{"compound": "amorphous InGaZnO4 (cooled at 270 K/ps)", "system": "O atom (bonded to 2 In, 1 Ga and 1 Zn at 2.04 to 2.16 Å), defect-free, quenched sample 1", "method": "r2SCAN", "remark": "such values missed their lab check; a learned potential made the glass", "¹⁷O QCC (C_Q) [MHz]": -1.84, "quadrupolar asymmetry": 0.63}
{"compound": "In-Ga-Zn oxide (amorphous, 10:1:1 metal atomic ratio)", "system": "O atom (bonded to 3 In at 2.10 to 2.11 Å), defect-free, melt-quenched sample 3", "method": "r2SCAN with semicore states", "remark": "such values missed their lab check; a learned potential made the glass", "¹⁷O QCC (C_Q) [MHz]": -4.72}
{"compound": "amorphous Ga2O3", "system": "O atom (neighbours Ga at 1.92 Å (which has 5 O), Ga at 1.94 Å (6 O), Ga at 1.96 Å (5 O); 3.09 Å from the defect) at an O vacancy holding one H (charge +1; as H on metal; the missing O was bonded to 3 Ga; nearest metals Ga at 1.7 Å, Ga at 1.8 Å, Ga at 2.4 Å, Ga at 3.0 Å and Ga at 3.1 Å)", "method": "HSE06 on r2SCAN geometries", "remark": "such values missed their lab check; a learned potential made the glass; includes a lasting rearrangement of the glass", "¹⁷O QCC (C_Q) [MHz]": -4.46, "quadrupolar asymmetry": 0.83}
{"compound": "In-Ga-Zn oxide (amorphous, 4:1:1 metal atomic ratio)", "system": "O atom (bonded to 2 In, 1 Ga and 1 Zn; 2.58 Å from the defect) at interstitial H (charge -1; as H on metal; nearest metals In at 1.8 Å, In at 2.5 Å, In at 2.9 Å, Zn at 3.3 Å and Zn at 3.5 Å)", "method": "LAK on r2SCAN geometries", "remark": "such values missed their lab check; a learned potential made the glass; usually not the lowest form at this charge; includes a lasting rearrangement of the glass", "¹⁷O QCC (C_Q) [MHz]": -2.19}
{"compound": "amorphous In-Ga-Zn oxide (In:Ga:Zn = 1:1:2)", "system": "O atom (bonded to 1 Ga and 2 Zn; 3.46 Å from the defect) at interstitial H (charge +1; as a hydroxyl; nearest metals Zn at 2.3 Å, Ga at 2.4 Å, Ga at 2.7 Å, Zn at 2.9 Å and Zn at 3.1 Å)", "method": "LAK on r2SCAN geometries", "remark": "such values missed their lab check; a learned potential made the glass; includes a lasting rearrangement of the glass; the sign means little, as η is near 1", "¹⁷O QCC (C_Q) [MHz]": -2.93}
{"compound": "amorphous In2O3", "system": "O atom (bonded to 4 In; 3.13 Å from the defect) at interstitial H (charge +1; as a hydroxyl; nearest metals In at 2.5 Å, In at 2.5 Å, In at 2.7 Å, In at 2.8 Å and In at 2.9 Å)", "method": "HSE06 on r2SCAN geometries", "remark": "such values missed their lab check; a learned potential made the glass; the sign means little, as η is near 1", "¹⁷O QCC (C_Q) [MHz]": 2.07}
{"compound": "In-Ga-Zn oxide (amorphous, 4:2:3 metal atomic ratio)", "system": "O atom (bonded to 2 In and 1 Ga; 2.88 Å from the defect) at an O vacancy holding one H (charge -1; as H on metal; the missing O was bonded to 3 In; nearest metals In at 1.4 Å, In at 2.1 Å, In at 2.3 Å, Zn at 2.9 Å and Zn at 3.3 Å)", "method": "r2SCAN", "remark": "such values missed their lab check; a learned potential made the glass; it may ionize in a larger cell; metals trap two of the electrons, and in HSE06 such forms are almost never as stable as charge +1", "¹⁷O QCC (C_Q) [MHz]": 3.29, "quadrupolar asymmetry": 0.69}
{"compound": "In-Ga-Zn oxide (amorphous, 1:3:2 metal atomic ratio)", "system": "O atom (bonded to 1 In, 2 Ga and 1 Zn; 3.96 Å from the defect) at an O vacancy holding one H (charge +1; as H on metal; the missing O was bonded to 1 Ga and 3 Zn; nearest metals Ga at 1.7 Å, Zn at 2.1 Å, Zn at 2.1 Å, Zn at 2.3 Å and Ga at 3.0 Å)", "method": "HSE06 on r2SCAN geometries", "remark": "such values missed their lab check; a learned potential made the glass", "¹⁷O QCC (C_Q) [MHz]": 4.17}
{"compound": "In-Ga-Zn oxide (amorphous, 1:3:6 metal atomic ratio)", "system": "O atom (bonded to 1 In, 1 Ga and 2 Zn at 1.87 to 2.24 Å) (the higher in coupling of 2 such), defect-free, melt-quenched sample 3", "method": "LAK on r2SCAN geometries", "remark": "such values missed their lab check; a learned potential made the glass", "¹⁷O QCC (C_Q) [MHz]": 2.72}
{"compound": "amorphous In-Ga-Zn oxide (In:Ga:Zn = 2:1:1)", "system": "O atom (bonded to 1 In, 1 Ga and 1 Zn; 2.49 Å from the defect) at an O vacancy holding one H (charge -1; as H on metal; the missing O was bonded to 2 In and 1 Ga; nearest metals Ga at 1.5 Å, In at 1.7 Å, In at 2.3 Å, Ga at 3.8 Å and In at 3.9 Å)", "method": "r2SCAN", "remark": "such values missed their lab check; a learned potential made the glass; metals trap two of the electrons, and in HSE06 such forms are almost never as stable as charge +1", "¹⁷O QCC (C_Q) [MHz]": 5.94, "quadrupolar asymmetry": 0.75}
{"compound": "amorphous indium zinc oxide with an atomic In:Zn ratio of 1:2", "system": "O atom (bonded to 2 In and 2 Zn; 2.65 Å from the defect) at interstitial H (charge -1; as H on metal; nearest metals Zn at 1.5 Å, In at 2.2 Å, Zn at 2.5 Å, In at 2.6 Å and Zn at 2.8 Å)", "method": "LAK on r2SCAN geometries", "remark": "such values missed their lab check; a learned potential made the glass; usually not the lowest form at this charge; includes a lasting rearrangement of the glass", "¹⁷O QCC (C_Q) [MHz]": -3.60}
{"compound": "amorphous In-Ga-Zn oxide (In:Ga:Zn = 5:1:3)", "system": "O atom (neighbours Zn at 1.86 Å (which has 3 O), Zn at 2.03 Å (5 O), In at 2.18 Å (6 O), In at 2.22 Å (6 O); 3.01 Å from the defect) at an O vacancy holding one H (charge +1; as H on metal; the missing O was bonded to 1 Ga and 2 Zn; nearest metals Ga at 1.9 Å, Zn at 2.0 Å, Zn at 2.3 Å, In at 3.0 Å and Ga at 3.4 Å)", "method": "HSE06 on r2SCAN geometries", "remark": "such values missed their lab check; a learned potential made the glass; the sign means little, as η is near 1", "¹⁷O QCC (C_Q) [MHz]": 2.97, "quadrupolar asymmetry": 0.89}